tetragonal HfN3Y2 (space group I4/mmm, no. 139) | PBEsol | DOS within ~0.2 eV of E_F: 0.180 states/eV per atom | shear modulus (VRH average): 148.6 GPa | VRH Young's modulus: 357.3 GPa | C11: 390.3 GPa | C12: 127.5 GPa | C13: 84.16 GPa
trigonal P2Pb2Te5 (space group P-3m1, no. 164) | r2SCAN+rVV10 | heat of formation: 0.0 eV atom⁻¹